We ran LAK on r²SCAN geometries on an In atom (bonded to 5 O and 1 H; to 5 O without the defect; 2.06 Å from the defect) at an O vacancy holding two H (charge +2; as one H on metal and a hydroxyl; the missing O was bonded to 3 In; nearest metals In at 2.0 Å, In at 2.1 Å, In at 2.3 Å, Zn at 3.1 Å and In at 3.2 Å) in amorphous InGaZnO4 (remark: such values missed their lab check, which had only other elements; a learned potential made the glass) and found that its ¹¹⁵In C_Q is -173 MHz.